Simulation summary

PtCa3P2 (space group Pnma, No. 62), (201) slab by DFT-r2SCAN (remark: may be polar) -> surface energy γ 0.87 J m⁻²
Sr4Ga11Ge12 (space group Pm-3n), (110) surface by DFT-r2SCAN -> surface energy γ 0.72 J m⁻²
BeNi2FeB2 (space group Fmm2, No. 42), (001) slab by DFT-r2SCAN -> surface energy γ 2.32 J m⁻²
Ga2Te5 (space group I4/m, No. 87), (101) slab by r2SCAN+rVV10 -> surface energy γ 0.43 J m⁻²
Al2GaZn4Au3Li10As10 (space group C2, No. 5), (11-1) slab by DFT-r2SCAN -> surface energy γ 0.54 J m⁻²
(S6)(As4O6) (space group R-3m), (20-25) surface by r2SCAN+rVV10 -> surface energy γ 0.15 J m⁻²
wurtzite ZnTe, (11-20) slab by DFT-r2SCAN -> surface energy γ 0.27 J m⁻²; vs measured: ZnTe (F-43m): surface energy = 0.56 J/m² ((110) face, fracture energy, fracture experiments)
YB2C2 (space group P4/mbm, No. 127), (102) slab by DFT-r2SCAN -> surface energy γ 1.89 J m⁻²
HfHo2O2N2 (space group Pbam, No. 55), (101) slab by DFT-r2SCAN -> surface energy γ 1.39 J m⁻²
cubic perovskite RuBaO3, (310) slab by DFT-r2SCAN -> surface energy γ 1.18 J m⁻²
MgTe2 (space group Pnnm), (101) surface by r2SCAN+rVV10 -> surface energy γ 0.36 J m⁻²
Be6Cu7 (space group P4/m, No. 83), (321) slab by DFT-r2SCAN -> surface energy γ 1.92 J m⁻²
Ti2WB4 (space group Imm2), (001) surface by DFT-r2SCAN -> surface energy γ 3.72 J m⁻²
ZrIn2Se3 (space group P21/m, No. 11), (10-1) slab by r2SCAN+rVV10 -> surface energy γ 0.21 J m⁻²
Na5C4S2 (space group Immm, No. 71), (001) slab by DFT-r2SCAN -> surface energy γ 0.20 J m⁻²
W2Si3As3S4 (space group P-6, No. 174), (0001) slab by r2SCAN+D4 -> surface energy γ 0.12 J m⁻²